Simulation summary

Calculations on Mo(N(CH3)2)4 adsorbed on Mo(110) precovered with 4.6 H per nm² (1.75 nm² cell) with r2SCAN+rVV10//rev-vdW-DF2 (remark: the same calculation in rev-vdW-DF2 missed its lab check on clean surfaces; an adsorbed state may be short-lived) yield a coverage-induced change in adsorption energy from the clean surface (positive if weaker) of 0.19 eV.
Calculations on Sr₃Ti₂O₇:Ba (Ruddlesden-Popper structure, 2 Ba in place of Sr per 2 f.u.) (lowest arrangement found, stress-free, space group I4/mmm, the ideal Ruddlesden-Popper cell's axes a ≤ b) with PBEsol (remark: the same calculation in r2SCAN+rVV10 missed its lab check) yield a soft-mode frequency along the a axis of 71 1/cm, a soft phonon frequency for polarization along b of 71 1/cm, a soft-mode wavenumber along c of 200 1/cm, a soft-mode fraction of the ionic dielectric constant along a of 0.50, a relative contribution of the soft mode to the lattice dielectric constant along b of 0.50 and a relative weight of the soft mode in the phonon part of the permittivity (E ∥ c) of 0.29.
Calculations on the reaction N-H* + Ru(EtCp)(dmpd) → N-Ru(dmpd)* + EtCpH (Ru(EtCp)(dmpd) = (2,4-dimethylpentadienyl)(ethylcyclopentadienyl)ruthenium) on amorphous Si₃N₄, surface groups: 4.3 NH₂/nm² + 4.3 NH/nm² (1.16 nm² cell, gas at 10 Pa) with transition-state theory on HSE06-D3(BJ)//r2SCAN+rVV10 (remark: r2SCAN+rVV10 missed its lab check on sticking probabilities; crowded by its periodic images; its edge-sharing tetrahedra may be unusually reactive; one patch of a glass that a learned potential made; the slab has a lower form; with estimated vibrations) yield a common logarithm of the net per-site reaction rate in s⁻¹ at 150 °C, competition from other reactions ignored of -17.2, a common logarithm of the net per-site reaction rate in s⁻¹ at 250 °C, competition from other reactions ignored of -14.1, a common logarithm of the net per-site reaction rate in s⁻¹ at 350 °C, competition from other reactions ignored of -12.1 and a common logarithm of the net per-site reaction rate in s⁻¹ at 450 °C, competition from other reactions ignored of -10.7.
Calculations on the band of the symmetric N-C stretch of CH3 bonded to N (mixed with the rock of CH3 bonded to N; one mode per cell) at the reacting site after the step SiMe3(NMe2) → SiMe3* + NMe2* on clean (-111) facet of m-HfO₂ (1.3 nm² cell) with r2SCAN+rVV10 (remark: such values missed their lab check in r2SCAN+rVV10; the product may have lower forms) yield a band position (harmonic approximation) of 883 1/cm and an ω_harm (D in place of H) of 793 1/cm.
Calculations on gaseous In(SH)2 (name: bis(sulfanyl)indium) with ωB97X-D3(BJ) yield a net atomic charge of indium in the Hirshfeld scheme of 0.37 e, a Hirshfeld fragment charge per hydrosulfido ligand of -0.19 e, an integrated spin density on the In atom (Hirshfeld partitioning) of 0.65 and a Hirshfeld spin population on each sulfanyl ligand of 0.18.
Calculations on the reaction O-H* + MoOCl4 → O-MoOCl3* + HCl at a full inhibitor layer of acetylacetone (enol) (bound by Hacac + OH* → C5H7O2* + H2O; 3.6 per nm²), less one molecule per cell, on a-Al₂O₃ with a surface OH coverage of 7.2 per nm² (1.11 nm² cell, gas at 10 Pa) with transition-state theory on HSE06-D3(BJ)//r2SCAN+rVV10 (remark: not checked against measurements; from a constrained structure, not a true saddle; its electronic state is in doubt; one patch of a glass that a learned potential made; the slab has a lower form; with estimated vibrations) yield a log10(k/s⁻¹) from the adsorbed state at 400 °C of 12.3.
With LAK on r2SCAN geometries, we obtain for a Zn atom (neighbours O at 1.89, 1.92, 2.05 and 2.32 Å; nearest metal Zn at 2.83 Å; 2.7 Å from the defect) at an O vacancy (charge +2; the missing O was bonded to 1 In and 3 Zn; nearest metals Zn at 1.9 Å, In at 2.6 Å, Zn at 2.7 Å, Zn at 2.7 Å and Zn at 3.1 Å) in indium zinc oxide (amorphous, 1 In per 3 Zn) (remark: such values missed their lab check; a learned potential made the glass; the sign means little, as η is near 1) a C_Q (e²qQ/h) of ⁶⁷Zn of -29.7 MHz and a quadrupolar asymmetry of 1.
With B3LYP-D4/C-PCM, we obtain for the first transition state in the aqueous cleavage of the Si-Si bond of Si(OH)-Si at a corner of a ten-atom cage cut from silicon and capped with H, as on a (111) face (a cluster model of silicon) by HF (3 further explicit waters, etchant at 1 mol/L, associative path; at this point: Si-F forms and 2 H transfers) a silicon–silicon separation along the bond to the leaving group of 2.457 Å, an imaginary frequency magnitude of 468 1/cm, a bond-forming Si–F distance of 1.940 Å and an angle between the forming bond and the leaving-group bond of 173 deg.
Calculations on a primary O recoil in Si₂N₂O (sinoite structure, axes c < b < a, bonded to 2 Si, 200-atom cell at 0 K, kicked along [0.31 -1 -0.4], 80° from pointing at a bonded neighbour, on a line that passes 0.8 Å from the N atom 4.1 Å ahead, one trajectory after a recoil of 13.1 eV) with PBEsol on r2SCAN geometries (remark: not checked against measurements) yield a stored energy of the relaxed damage of 6.77 eV.
Calculations on free-standing GaS monolayer with an Al adatom with HSE06 yield an equilibrium charge state at midgap of 1 e, a stable charge state, max. of 1 e and a q_min (stable charge states) of -1 e.
With ωB97M-V/SMD//B3LYP-D4, we obtain for the reaction Si(OH)(CH₃)(SiH₃)₂ + H₂O → Si(OH)₂(CH₃)(SiH₃) + SiH₄ in aqueous solution (undissociated molecules at 1 mol/L in pure water, no explicit solvent) (remark: checked against only a few measurements) a ΔG_rxn at 25 °C of -117.0 kJ/mol and an electronic reaction energy ΔE of -101.9 kJ/mol.
With B3LYP-D4/C-PCM with no outer waters, we obtain for the [TaO(C₂H₄NO₂)(OH)₃]⁻ anion in water (distorted octahedral, singlet, ligand bound by 1 amine N and 1 carboxyl O; ligand, in any protonation state: glycinate) an O–H bond length for the most positively charged H of 0.968 Å, a zero-point vibrational energy of 290.1 kJ/mol and a number of atoms coordinated to Ta of 6.